r2SCAN+rVV10 predicts that planar-constrained hexagonal h-Al0.75Sc0.25N doped with Zr on 6.25% of cation sites and charge-balanced by 2.08% cation vacancies (clamped to the wurtzite phase's (0001) plane at +3% biaxial strain, one quasi-random Al32Sc12Zr3N48 cell) (remark: not checked against measurements) has an energy difference from the wurtzite film, E − E_film(wurtzite) of 61.3 meV per formula unit. PBEsol predicts that an adsorbed Al monomer on compressively strained Ag(111) (1.5%, biaxial) (remark: the same calculation in r2SCAN+rVV10 missed its lab check on metal adatoms) has an adsorption energy relative to the free atom (negative = bound) of -2.859 eV. r2SCAN+rVV10 gives polar orthorhombic (Pca21) HfO2 with Gd on 6.25% of the cation sites and compensating vacancies on 1.56% of the O sites ((111) film at -2% biaxial strain, one quasi-random Hf30Gd2O63 cell, lowest unconstrained path found for polarization reversal in 32 formula units) (remark: not checked against measurements) an energy barrier to polarisation reversal, ΔE_b of 38.6 meV per formula unit. PBEsol predicts that tetragonal (P42/nmc) ZrO2 with Y on 6.25% of the cation sites and H on 3.12% of the anion sites (stress-free, one quasi-random Zr30Y2O62H2 cell) (remark: the same calculation in r2SCAN+rVV10 missed its lab check) has a mean static dielectric constant at fixed strain of 46.5, a smallest principal component of the clamped static dielectric tensor of 20.9, an intermediate principal static dielectric constant at constant strain of 57.3 and a largest principal low-frequency dielectric constant, clamped (fixed strain) of 61.4. r2SCAN with half a core hole gives an O atom (of a hydroxyl; neighbours Ga at 1.88 Å (which has 4 O), Ga at 1.89 Å (5 O); H at 1.043 Å; 1.04 Å from the defect) at interstitial H (charge +1; as a hydroxyl; nearest metals Ga at 2.3 Å, Ga at 2.6 Å, Ga at 2.8 Å, Ga at 2.8 Å and Ga at 2.8 Å) in a-In-Ga-O (cation ratio In:Ga = 1:5) (1 eV broadening, energy scale calibrated to ZnO's measured peak) (remark: not checked against measurements; a learned potential made the glass) an O K-edge absorption cross section at the 1st of 2 peaks of 1.22 Mb and an O K-edge XAS intensity at the top of peak 2 of 2 (as a cross section) of 1.39 Mb. PBEsol gives a supported Mg_6 cluster on bare TaC(100) (lowest form found, unreacted with the surface) (remark: the same calculation in r2SCAN+rVV10 missed its lab check; a larger cell may hold a lower, longer shape) a binding energy per atom relative to isolated adatoms (positive = bound) of 0.67 eV, a dissociation energy for loss of one atom as an isolated adatom of 1.17 eV, an energy per atom relative to the bulk metal of -0.16 eV, an E_b/n relative to isolated gas-phase atoms (positive = bound) of 1.88 eV, a dissociation energy into adsorbed 4-atom and 2-atom clusters of 1.06 eV and a dissociation energy into adsorbed 3-atom and 3-atom clusters of 1.21 eV. rev-vdW-DF2 gives a 5-layer stack of InSe in AbbA BccB AbbA BccB CaaC stacking (sites lettered from the bottom, anions in capitals) (remark: not checked against measurements) an electrostatic potential offset of layer 2 relative to layer 1 (averaged over each layer's atoms, layers labelled from the bottom) of 11.7 mV, an electrostatic potential offset of layer 3 relative to layer 2 (averaged over each layer's atoms, layers labelled from the bottom) of 16.1 mV, an electrostatic potential offset of layer 4 relative to layer 3 (averaged over each layer's atoms, layers labelled from the bottom) of -11.1 mV and an electrostatic potential offset of layer 5 relative to layer 4 (averaged over each layer's atoms, layers labelled from the bottom) of -29.8 mV. ωB97M-V//ωB97X-D3(BJ) gives the gas-phase dissociation BMe3(NHMe2)⁺ → BMe3⁺ + HNMe2 (remark: not checked against measurements) a D(0 K) of 2.33 eV. HSE06 predicts that a defect pair of nitrogen at the oxygen position and indium at the hafnium position in monoclinic hafnium dioxide (No. 14) (in its lowest form at each charge) (remark: not checked against measurements) has a charge-state +4 relaxation volume, Fermi level pinned to the valence band edge of 13.7 Å^3, a relaxation volume ΔV_rel of the +4 charge state, Fermi energy at the conduction band edge of 14.0 Å^3, a formation energy shift per percent of tensile biaxial (001) strain, q = +4, at E_F = E_V of -94 meV/% and a formation energy change per unit tensile strain under [100] uniaxial stress, q = +4, E_F at the valence band maximum of -9 meV/%. BEEF-vdW on rescaled rev-vdW-DF2 geometries gives the Ti5Si3(0001) slab with one Pt atom substituted at the Si site 5.1 Å below its Si/Ti-terminated surface (remark: the same calculation in rev-vdW-DF2 missed its lab check on pure metals) an E_f(Pt_Si) with respect to solid Pt and Si of 0.64 eV. r2SCAN+rVV10 predicts that the etch step (*Ge)SiF3 + HF(g) → *GeH + SiF4(g) (HF breaking the last Si-Ge back bond) on H-covered Ge(111) with one adatom bound to each topmost Ge (1.25 nm² cell) (remark: not checked against measurements) has an energy of adsorption before reaction (negative = favourable) of -0.25 eV, an overall reaction energy (isolated reactants to isolated products) of -1.13 eV, a reaction energy from separated reactants to adsorbed products of -1.31 eV and a desorption energy of the gas-phase product of 0.18 eV. RPBE//rev-vdW-DF2 gives the elementary step Si2H6(ads) → SiH3SiH2(ads) + H(ads) on CH2CHCH2-precovered (2.9 nm⁻²) δ-Ni2Si(100) with Ni termination, indexed in the b < a < c setting (1.05 nm² cell) (remark: not checked against measurements; the layer rearranges into a higher form than its reference, and a lower one may exist; it may split as it lands; an adsorbate has partly split) a ΔE of reaction with adsorbates at infinite separation of -0.16 eV. optB86b-vdW on r2SCAN geometries predicts that vacancy-mediated migration of indium in Mo2C (molybdenum hemicarbide) (No. 60) (on Mo's site, paired with a vacancy of Mo, axes a < c < b) (remark: the same calculation in r2SCAN missed its lab check) has an activation energy of diffusion at a fixed vacancy concentration of 2.46 eV. G0W0@ωB97X-D3(BJ)//ωB97X-D3(BJ) gives gaseous RhCp(NMe3) (name: (cyclopentadienyl)(trimethylamine)rhodium) (remark: not checked against measurements) a binding energy of occupied level 1 counted down from the HOMO, degenerate levels counted once of 5.8 eV, a binding energy of occupied level 2 counted down from the HOMO, degenerate levels counted once of 6.0 eV, a binding energy of occupied level 3 counted down from the HOMO, degenerate levels counted once of 6.6 eV, a binding energy of occupied level 4 counted down from the HOMO, degenerate levels counted once of 7.0 eV, a binding energy of occupied level 5 counted down from the HOMO, degenerate levels counted once of 7.5 eV and a binding energy of occupied level 6 counted down from the HOMO, degenerate levels counted once of 7.6 eV. ωB97X-D3(BJ) gives the activated complex in the gas-phase protolytic reaction between Al(C2H5)3 and CH3CH2OH that yields Al(CH3CH2O)(C2H5)2 and C2H6 (singlet path) a length of the breaking Al–C bond of 2.13 Å, a Mayer bond order for the Al-C bond being cleaved of 0.67, a length of the breaking H–O bond of 1.17 Å, a Mayer bond order for the H-O bond being cleaved of 0.50, a length of the forming Al–O bond of 1.89 Å and a Mayer bond order of the developing aluminum–oxygen bond of 0.58. HSE06 on r2SCAN geometries predicts that an O atom (bonded to 4 In; to 3 In without the defect; 2.45 Å from the defect) at an O vacancy holding one H (charge -1; as H on metal; the missing O was bonded to 3 In; nearest metals In at 1.7 Å, In at 1.9 Å, In at 2.2 Å, In at 3.3 Å and In at 3.7 Å) in amorphous In2O3 (a-In2O3) (remark: such values missed their lab check; a learned potential made the glass; the structure isn't a minimum in HSE06; it may ionize in a larger cell; metals trap two of the electrons, and in HSE06 such forms are almost never as stable as charge +1) has a C_Q(¹⁷O) of 2.95 MHz. r2SCAN + T-matrix and Boltzmann transport predicts that gold at the carbon position in 3C-carborundum (No. 216) (charge +2, 1 unpaired electron, no free-carrier scattering) (remark: this method missed its lab check on dopants that give free carriers; the defect's scattering is probably a little low; leaves out scattering by the defect's spin or reorientation; may not be converged in the phonon mesh; rough, as its electronic state depends on the k-points; its structure depends on the supercell's size) has a lattice thermal conductivity at 300 K for a defect concentration of 1 × 10¹⁷ cm⁻³ of 501 W m⁻¹ K⁻¹, a k_L (300 K, defect conc. 1e18 cm⁻³) of 472 W m⁻¹ K⁻¹, a κ_L at 300 K with 1 × 10¹⁹ defects/cm³ of 348 W m⁻¹ K⁻¹ and a lattice thermal conductivity at 300 K for a defect concentration of 1 × 10²⁰ cm⁻³ of 133 W m⁻¹ K⁻¹. RPBE predicts that diffusion of the pair of substitutional Mg and a vacancy on Al sites along the Σ5 (310)[001] symmetric tilt grain boundary in L12 Al3Sc (remark: not checked against measurements) has a segregation energy of the defect from the Al3Sc lattice interior (negative = trapped at the boundary) of -1.18 eV. r2SCAN+rVV10 gives the etch step *Ga + *NH2 + HI(g) → *Ga-I + NH3(g) (HI turning NH2 into NH3) on GaN(10-10) with all top-layer Ga and N atoms singly terminated by NH2 and H, respectively (0.99 nm² cell) a Ga-I distance in the product between the atoms that were meant to bond of 4.03 Å. HSE06 predicts that a near-interfacial V_O center in the Al2O3 (amorphous)/β-Ga2O3(-201) stack (6.0 Å into the β-Ga2O3 from interface 1) (remark: one site in one model; this method missed its lab check) has a charge transition level (CTL) +2/0 with the β-Ga2O3 VBM set to zero of 3.22 eV. r2SCAN with semicore states predicts that an O atom (bonded to 3 In and 1 Zn at 2.06 to 2.19 Å) in amorphous oxide with a metal composition of In:Ga:Zn = 10:1:1 (defect-free, quenched sample 5) (remark: such values missed their lab check; a learned potential made the glass; the sign means little, as η is near 1) has a C_Q(¹⁷O) of -2.54 MHz. LC-ωPBE-D3(BJ)/SMD//B3LYP-D4 gives the oxidative attack of H2O2 on the Zn–S bond of the Zn(OH)(H2O)2–SH cluster model of ZnS in water (3 further explicit waters, etchant at 1 mol/L, an alternative to the lowest path found, multistep oxidation) (remark: this method missed its lab check; the metal has fewer neighbors than in many solids, so may react far more easily than its film; the metal may hold too few waters; ωB97M-V's barriers on metals are below measured ones) a maximum Gibbs energy rise from the reactants or any minimum to a later transition state at 25 °C of 149.3 kJ/mol. transition-state theory on RPBE//r2SCAN+rVV10 gives the reaction CoCp(CO)2 → Co(C5H5)(CO)* + CO (neutral ligand's displacement) on NH2/NH-terminated β-Si3N4(0001) (6.0 NH2 nm⁻², 6.0 NH nm⁻²) (1.50 nm² cell) (remark: not checked against measurements; a spin crossing wasn't calculated; its electronic state is in doubt) a lg(r/s⁻¹) per free surface site, gas → TS, 1 Torr, 100 °C of -27.3, a lg(r/s⁻¹) per free surface site, gas → TS, 1 Torr, 200 °C of -21.5, a lg(r/s⁻¹) per free surface site, gas → TS, 1 Torr, 300 °C of -17.6 and a lg(r/s⁻¹) per free surface site, gas → TS, 1 Torr, 400 °C of -14.9. PBEsol on r2SCAN geometries predicts that vacancy-mediated migration of gallium in RuAl (ruthenium monoaluminide) (No. 221) (on Ru's site, paired with a vacancy of Ru, rich limits set by the pure elements or spontaneous vacancies, ignoring other compounds) (remark: the same calculation in r2SCAN missed its lab check; an upper bound; diffusion in real samples may be far faster) has an E_a for diffusion, equilibrium c_v, Ru-rich of 4.03 eV and an E_a for diffusion, equilibrium c_v, Al-rich of 2.77 eV. r²SCAN gives an In atom (neighbours O at 2.02, 2.14, 2.16, 2.21 and 2.25 Å; nearest metal Ga at 3.27 Å) in amorphous oxide with a metal composition of In:Ga:Zn = 1:2:1 (defect-free, quenched sample 6) (remark: not checked against measurements; a learned potential made the glass) an In 1s binding energy shift without final-state effects, relative to the In average in the defect-free film of 0.01 eV. ωB97M-V/SMD//B3LYP-D4 predicts that the aqueous Si-N bond scission in Si(OSiH3)2(NH2)-NHSiH3, a silicon oxynitride cluster, by HF in the presence of H3PO4 (3 further explicit waters, etchant at 1 mol/L, its parts already together, an alternative to the lowest path found, associative path) (remark: this method missed its lab check; a structure keeps a stray imaginary mode; ωB97M-V's Si-N barriers are far below those from measured etch rates) has a maximum Gibbs energy rise from the reactants or any minimum to a later transition state at 25 °C of 71.3 kJ/mol. HSE06 ΔSCF on r2SCAN+rVV10 geometries predicts that a surface Cu atom (bonded to H and O, and to Si of the adsorbate; 0.6 Å below the adsorbate-free surface's top heavy atom) beside reacted SiH4 (split into SiH3 (on Cu and O) and H (on Cu)) on pristine Cu2O (111) facet (coverage 0.81 per nm²) (remark: its lab check passed, but had no case like this; another termination may be more stable; the surface is metastable, as it has a lower form; includes a rearrangement of the slab; other products may be lower; less sure for a transition metal in a compound) has an E_B(Cu 2p3/2) − E_B(substrate Cu 2p3/2) of 0.75 eV. transition-state theory on HSE06-D3(BJ)//r2SCAN+rVV10 gives the ligand transfer F* + ZrCl4 → Cl* + ZrFCl3, which hands Cl to a top Si atom (originally bonded to 3 O and 1 F) on F-covered α-cristobalite SiO2(101), 4.9 F per nm² (1.63 nm² cell) (remark: r2SCAN+rVV10 missed its lab check on barriers; a higher saddle may lie on the way) a log10 of the pseudo-first-order rate constant in s⁻¹ per free site, from the gas at 1 Torr and 150 °C of -6.7, a log10 of the pseudo-first-order rate constant in s⁻¹ per free site, from the gas at 1 Torr and 250 °C of -5.4, a log10 of the pseudo-first-order rate constant in s⁻¹ per free site, from the gas at 1 Torr and 350 °C of -4.5, a log10 k_ads→TS (s⁻¹) at 150 °C, adsorbed state as reactant of -0.6, a log10 k_ads→TS (s⁻¹) at 250 °C, adsorbed state as reactant of 1.7 and a log10 k_ads→TS (s⁻¹) at 350 °C, adsorbed state as reactant of 3.3. HSE06 gives a Si dangling bond (backed by two Si and one O) near the interface of HfSiO4 on Si(001) (0.7 Å into the Si from interface 1, the upper (001) face of Si against HfSiO4, total charge 0, reaction: Si• + H2O → Si-OH + H) (remark: one path at one site in one model; the start was held apart, and is no minimum; the released atom ends up bonded, not free; the path dips below its start; not checked against measurements) an energy of the initial state with respect to the neutral dangling bond plus free H2O of 0.18 eV. r2SCAN+rVV10 gives zinc blende AlN co-doped with 4.17% Sr and 4.17% Zr on the cation sites (stress-free, one quasi-random Al44Sr2Zr2N48 cell) (remark: not checked against measurements) a relative energy (wurtzite phase = 0) of 74.4 meV per formula unit. r²SCAN predicts that vacancy-mediated migration of potassium in Ru2Al3 (No. 139) (on Al's site, paired with a vacancy of Al) (remark: this method missed its lab check; an upper bound) has an activation energy of diffusion at a fixed vacancy concentration of 1.02 eV. RPBE//rev-vdW-DF2 predicts that the reaction Hf(CH3)2Cp2* + H* → Hf(CH3)2(Cp)* + CpH* on Hf/N-terminated HfN(100) (remark: this method puts whole depositions too far uphill; an adsorbed state has a lower form, perhaps behind a barrier) has a ΔE of reaction with adsorbates at infinite separation of -0.11 eV.